{"formula": "hydroxylated (101) face of α-cristobalite (SiO2) bearing 4.9 Q³ silanols per nm²", "case": "etch step (*O)2(*S)SiF + HF(g) + H2O(g) → (*O)2SiF2 + *SH + H2O(g) (HF breaking the Si-S back bond, with H2O as the proton's relay; S in place of one of the site's O neighbours), cell area 1.63 nm²", "xc": "HSE06-D3(BJ)//r2SCAN+rVV10 with a ωB97M-V cluster correction", "remark": "not checked against measurements", "co-adsorption energy of both molecules before reaction (negative if bound) [eV]": -1.25, "reaction energy (from the separated reactants to the separated products) [eV]": -0.08, "reaction energy (from the separated reactants to the adsorbed products, before desorption) [eV]": -0.48, "desorption energy of the gaseous product [eV]": 0.40}